Within r2SCANh, tetragonal CaMgSn<sub>2</sub>P<sub>4</sub> [No. 82] is found to have a net magnetic moment μ of 0.00 μ_B/atom. BP [P63/mmc] was studied in DFT (PBE), where its net magnetic moment μ equals 0.00 μ_B/atom. CsKO2 [P-62m] was studied in r2SCAN+rVV10, where its net magnetic moment μ equals 0.00 μ_B/atom. hexagonal La<sub>4</sub>Y<sub>3</sub>Pd<sub>3</sub> [No. 186] was studied in DFT (PBE), where its net magnetic moment μ equals 0.00 μ_B/atom. monoclinic Na<sub>2</sub>LiFeF<sub>6</sub> [No. 14] was studied in r2SCAN+U, where its net magnetic moment μ equals 0.00 μ_B/atom. tetragonal Zr(IO<sub>3</sub>)<sub>4</sub> [No. 85] was studied in r2SCAN+rVV10, where its net magnetic moment μ equals 0.00 μ_B/atom. Within r2SCAN+rVV10, NaCu2NbS4 [Ama2] is found to have a net magnetic moment μ of 0.00 μ_B/atom. KCo3Se3 [Immm] was studied in r2SCAN meta-GGA (remark: the magnetic order is undecided), where its net magnetic moment μ equals 0.00 μ_B/atom. orthorhombic ErAl<sub>3</sub>C<sub>3</sub> [No. 62] was studied in r2SCAN meta-GGA (remark: 4f moments left out), where its net magnetic moment μ equals 0.00 μ_B/atom. tetragonal NaFe<sub>4</sub>S<sub>2</sub> [No. 136] was studied in r2SCAN meta-GGA, where its net magnetic moment μ equals 1.64 μ_B/atom. tetragonal LiIrH<sub>8</sub> [No. 86] was studied in r2SCAN meta-GGA, where its net magnetic moment μ equals 0.00 μ_B/atom. monoclinic Li<sub>5</sub>MnO<sub>6</sub> [No. 12] was studied in r2SCAN+U, where its net magnetic moment μ equals 0.50 μ_B/atom. cubic RbSrBr<sub>3</sub> [No. 221] was studied in r2SCAN+rVV10, where its net magnetic moment μ equals 0.00 μ_B/atom. Within r2SCAN+rVV10, monoclinic FeVTe<sub>3</sub> [No. 11] is found to have a net magnetic moment μ of 0.00 μ_B/atom. Within DFT (PBE), cubic Cs<sub>2</sub>KMoF<sub>6</sub> [No. 225] is found to have a net magnetic moment μ of 0.00 μ_B/atom. Within r2SCAN+U, orthorhombic Ca<sub>2</sub>CrF<sub>6</sub> [No. 51] is found to have a net magnetic moment μ of 0.00 μ_B/atom. Heusler Ni<sub>2</sub>TaGa was studied in r2SCAN meta-GGA, where its net magnetic moment μ equals 0.00 μ_B/atom. orthorhombic MgB<sub>4</sub>O<sub>7</sub> [No. 31] was studied in r2SCAN meta-GGA, where its net magnetic moment μ equals 0.00 μ_B/atom. Within r2SCAN meta-GGA, trigonal TlCr(SO<sub>4</sub>)<sub>2</sub> [No. 164] is found to have a net magnetic moment μ of 0.00 μ_B/atom. K2AgAuF8 [Fmmm] was studied in r2SCAN meta-GGA, where its net magnetic moment μ equals 0.00 μ_B/atom. Within r2SCAN meta-GGA, LiNb2Ir2Ga2 [P-4m2] is found to have a net magnetic moment μ of 0.00 μ_B/atom. tetragonal LaThBi [No. 139] was studied in r2SCAN+rVV10, where its net magnetic moment μ equals 0.00 μ_B/atom. tetragonal Na<sub>2</sub>LiBe<sub>2</sub>F<sub>7</sub> [No. 113] was studied in r2SCAN meta-GGA, where its net magnetic moment μ equals 0.00 μ_B/atom. Within r2SCAN+rVV10, tetragonal AgFeS<sub>2</sub> [No. 115] is found to have a net magnetic moment μ of 0.00 μ_B/atom.